DFT results

Within r²SCAN, Ga$_{3}$ZnPu$_{2}$ (R$\bar{3}$m, No. 166) is found to have a density of states within about 0.4 eV of the Fermi energy of 1.082 states/eV per atom, a spin polarization near E$_{F}$ of 64.63 %, a largest on-site spin moment of 5.112 μ_B and a formation energy referenced to the Fd$\bar{3}$m phases of PuZn$_{2}$ and PuGa$_{2}$ of -22.29 meV atom⁻¹.

Within r2SCAN+SOC, a F-for-C substitution in rock-salt titanium(IV) carbide (Fm$\bar{3}$m, No. 225) (1 out of 27) is found to have a density of states within about 0.4 eV of the Fermi energy of 0.184 states/eV per atom.